DFT results

Compound; Case; Theory; Remark; Free-surface segregation energy from an interstitial site in bulk Cu (negative if bound), solute on the Cu fracture surface [eV]
O at the coincidence interface of Cu(111) with Mo(110); one solute atom per 1.11 nm², matched at 10:8 surface cells, rotated by 5.3°, Mo strained by 0.3% and -1.7%; r2SCAN meta-GGA; "not checked against measurements; an idealized interface, with no sites tried inside the Mo; the conductor would break within itself first"; -1.89